DFT results

Ga2 O7 Sc2 Zn1 in P3m1; DFT (r2SCAN); E_f: -2.74 eV per atom
TlSr11Te12O48 in P2; DFT (r2SCAN); E_f: -1.90 eV per atom
Mg1 Se5 Sr1 Zn3 in P2_13; r2SCAN+rVV10; E_f: -1.17 eV per atom
Ba16 Hg1 O24 Pt7 in Amm2; hybrid DFT (HSE06); E_f: -2.02 eV per atom
Ir3 Ru2 Sb5 Te5 in Pc; r2SCAN+rVV10; E_f: -0.43 eV per atom
AcNbO4 in I41/a; DFT (r2SCAN); E_f: -3.43 eV per atom
C1 Mo1 N2 Nb2 in Amm2; DFT (r2SCAN); E_f: -0.84 eV per atom
Al3 O12 Sm3 V2 in Ia-3d; DFT (r2SCAN); E_f: -3.36 eV per atom
B2 C3 Ta4 in P-6m2; DFT (r2SCAN); E_f: -0.64 eV per atom
Cl1 I2 Y2 in C2/m; optB86b-vdW; E_f: -1.45 eV per atom
Ca24 Hg1 O32 Sn3 in Pm-3m; r2SCANh; E_f: -2.87 eV per atom
BiOI in R-3m; r2SCAN+D4; E_f: -0.96 eV per atom
B6 Ba1 K1 Se1 in C222_1; DFT (r2SCAN); E_f: -0.66 eV per atom
Cu2Al2Si3P4Se4 in P-4; hybrid DFT (HSE06); E_f: -0.51 eV per atom
Sb2 Se2 Te1 in Pnma; r2SCAN+rVV10; E_f: -0.22 eV per atom
K1 N2 O3 Ti4 in R-3m; r2SCAN+rVV10; E_f: -2.45 eV per atom